First-principles data

tetragonal Sr₂ZrNbO₆ in P4/mmm, #123 was studied in MACE-MPA-0 (machine-learned potential), where its frequency of the lowest Γ-point optical mode (negative values denote imaginary frequencies) equals -80.50 cm⁻¹.